The (110) surface of WMoSi4 in Cmme (3.9 Å film) was studied in PBEsol, where its surface energy σ equals 2.8 J/m². The (010) surface of AlB2N3 in Cm (7.9 Å film) was studied in HSE06@PBE, where its ionization potential (IP) equals 6.0 eV. a (010)-oriented orthorhombic Ta2WMo2 surface in Fmmm, No. 69 (9.1 Å film) was studied in LDA, where its E_vac − EF equals 4.6 eV. Within PBE, a neutral O vacancy (3-fold site) in Au2ZnSiO4 in P-3m1 (32-atom cell) (remark: doubtful) is found to have an electronic DOS in a window of about ±0.4 eV centered on the Fermi energy of 0.570 states/eV per atom. A Ga_Ge center in rhombohedral ordered Ge0.1Si0.9 in R3m, No. 160 (1 in 4) was studied in r2SCAN, where its cell parameter a equals 3.858 angstrom, its lattice parameter c equals 47.41 angstrom, its average distance from the impurity site to the 4 nearest atoms equals 2.387 angstrom and its ΔV/V (per-atom volumes) equals 0.087 %. NbMoAs2 in P-6m2 was studied in PBEsol, where its electronic DOS in a window of about ±0.2 eV centered on the Fermi energy equals 0.705 states/eV per atom. Within optB88-vdW, a neutral v_Si center (next to 1 Si and 3 Sn) in trigonal SnSi2 in P3m1, No. 156 (24-atom cell) (remark: doubtful) is found to have a total spin magnetic moment of the cell of 0.229 Bohr magnetons and a largest atomic spin magnetic moment of 0.119 Bohr magnetons. Within PBEsol, Cr4MnVO8 in F-43m (remark: not the ground state; doubtful) is found to have a V–neighbour distance averaged over the 4 closest atoms of 1.951 angstrom. Within PBE, monoclinic ordered Zr0.5Ti1.5SO3 in C2/m, No. 12 is found to have a density of 4.163 g/cm^3, an average nearest-neighbor distance ⟨dNN⟩ of 2.042 angstrom, a cell parameter a of 7.725 angstrom, a b-axis lattice constant of 6.588 angstrom, a lattice parameter c of 6.191 angstrom and an angle between the a and c axes of the conventional cell of 90.28 degrees. a (10-11)-oriented rhombohedral Co2Ni2Cu surface in R-3m, No. 166 (8.5 Å film) was studied in PBEsol, where its magnetization M equals 0.9 μB/atom. Within r2SCAN, a (110)-oriented tetragonal AgCu surface in P4/nmm, No. 129 (5.9 Å film) is found to have an average nearest-neighbor distance ⟨dNN⟩ of 2.529 angstrom, a film thickness (nucleus to nucleus) of 4.162 angstrom and a shortest interatomic distance of 2.398 angstrom. Within LDA, cubic YB6 (yttrium hexaboride) in Pm-3m, No. 221 is found to have an electronic DOS in a window of about ±0.4 eV centered on the Fermi energy of 0.117 states/eV per atom.